Within r2SCAN+U, monoclinic FeRuO4 (P2_1/c) is found to have a phonon free energy Fph(50 K) of 71 meV atom⁻¹, a phonon free energy Fph(100 K) of 70 meV atom⁻¹, a phonon free energy Fph(200 K) of 63 meV atom⁻¹, a phonon free energy Fph(298 K) of 49 meV atom⁻¹, a phonon free energy Fph(600 K) of -29 meV atom⁻¹ and a phonon free energy Fph(1000 K) of -187 meV atom⁻¹.
VAs2O7 (P21) was studied in r2SCAN+U and HSE06 (remark: signs depend on the cell's orientation), where its piezoelectric constant e34 equals -0.38 C/m² and its piezoelectric constant e36 equals -0.05 C/m².
monoclinic Zr2(AsO4)2(SO4) (Cc) was studied in r2SCAN (remark: without LO-TO splitting), where its highest Γ-point phonon frequency equals 1194 cm⁻¹.
Conduction-band electrons in cubic Li2CdSn (F-43m) was studied in r2SCAN with spin–orbit coupling (remark: The undoped crystal's own electrons and holes change the coefficient by 10 μV/K or more up to 10²⁰ per cm³ at 300 K, up to 10²⁰ at 600 K and up to 10²¹ at 900 K, and the second set's often at heavier doping and lower temperature too. Those values, of which some even have their sign reversed, hang on the overlap, and on giving electrons and holes the same relaxation time. r2SCAN can close a real gap. HSE06 gives these bands no gap), where its max. power factor/τ (T = 300 K) equals 26 ×10¹⁰ W/(m K² s), its max. power factor/τ (T = 600 K) equals 83 ×10¹⁰ W/(m K² s) and its max. power factor/τ (T = 900 K) equals 140 ×10¹⁰ W/(m K² s).
Within r2SCAN, cubic Cr3Ga (Pm-3n) is found to have a one-dimensional r.m.s. amplitude of vibration of chromium atoms at 0 K of 0.044 Å and a one-dimensional r.m.s. amplitude of vibration of gallium atoms at 0 K of 0.040 Å.
monoclinic RuPSe (P2_1/c) (at T = 300 K) was studied in r2SCAN, where its phonon frequency below which 50% of the heat is carried equals 92 cm⁻¹ and its phonon frequency below which 90% of the heat is carried equals 163 cm⁻¹.
Within r2SCAN, HfZr2Pd4Sb4 (I-42m) (at 300 K) is found to have a cubic anharmonicity of the forces at classical thermal amplitudes as a percentage of the harmonic term of 15, a percent of heat-carrying phonon scattering due to four-phonon processes of 3 and a Wigner coherence term as a percentage of total κL of 1.
CoAl2Cr3S8 (R3m) was studied in r2SCAN and HSE06, where its strongest IR peak position equals 413 cm⁻¹, its integrated molar absorption coefficient of the strongest IR band equals 1466 km/mol, its ΣI_IR equals 5673 km/mol and its highest polar LO phonon frequency equals 456 cm⁻¹.
Within r2SCAN+rVV10, monoclinic RbVP2S7 (C2) (remark: without LO-TO splitting) is found to have a highest Γ-point phonon frequency of 599 cm⁻¹.
monoclinic Ca3Si2P4 (P2_1/c) was studied in HSE06 with spin–orbit coupling, where its S (undoped, 900 K) equals -271 μV K⁻¹.
monoclinic LiAg3Ru2O6 (C2/m) was studied in PBEsol+U, where its highest polar LO phonon frequency equals 695 cm⁻¹.
Within r2SCAN, orthorhombic Cu3VTe2S2 (Cmm2) is found to have a closest V–S contact distance of 2.21 Å, a closest Cu–S contact distance of 2.29 Å and a closest V–Te contact distance of 2.55 Å.
Holes in ZnSO4·H2O (C2/c) was studied in HSE06 with spin–orbit coupling, where its max. power factor/τ (T = 300 K) equals 9.2 ×10¹⁰ W/(m K² s), its max. power factor/τ (T = 600 K) equals 19 ×10¹⁰ W/(m K² s) and its max. power factor/τ (T = 900 K) equals 23 ×10¹⁰ W/(m K² s).
aravaipaite (Pb3AlF9·H2O) (P-1) was studied in r2SCAN, where its root-mean-square displacement of lead atoms along a at 298 K equals 0.116 Å, its root-mean-square displacement of lead atoms along b at 298 K equals 0.116 Å, its rms vibrational amplitude of lead in the c direction at 298 K equals 0.116 Å, its root-mean-square displacement of aluminum atoms along a at 298 K equals 0.090 Å, its root-mean-square displacement of aluminum atoms along b at 298 K equals 0.098 Å and its rms vibrational amplitude of aluminum in the c direction at 298 K equals 0.102 Å.
orthorhombic BaGd2S4 (Pnma) (at T = 600 K) was studied in r2SCAN+rVV10, where its phonon thermal conductivity along the a axis equals 1.1 W m-1 K-1, its lattice thermal conductivity along the b axis equals 2.4 W m-1 K-1 and its κL,c equals 1.4 W m-1 K-1.
Within HSE06 with spin–orbit coupling, conduction-band electrons in tetragonal ZnBeO2 (I-42d) is found to have a max. power factor/τ (T = 300 K) of 2.6 ×10¹⁰ W/(m K² s), a max. power factor/τ (T = 600 K) of 7.2 ×10¹⁰ W/(m K² s) and a max. power factor/τ (T = 900 K) of 13 ×10¹⁰ W/(m K² s).